{"compound": "amorphous InGaZnO4 of low density (5.24 g/cm³)", "system": "O atom (bonded to 1 In, 2 Ga and 1 Zn; to 1 In, 1 Ga and 2 Zn without the defect; 3.51 Å from the defect) at interstitial H (charge -1; as a hydroxyl; nearest metals In at 2.6 Å, Zn at 2.6 Å, Ga at 3.0 Å, Ga at 3.0 Å and Ga at 3.1 Å)", "method": "r2SCAN meta-GGA", "remark": "such values missed their lab check; a learned potential made the glass; metals trap two of the electrons, and in HSE06 such forms are almost never as stable as charge +1", "¹⁷O quadrupolar coupling constant C_Q [MHz]": -2.43, "quadrupolar asymmetry parameter ηQ": 0.64}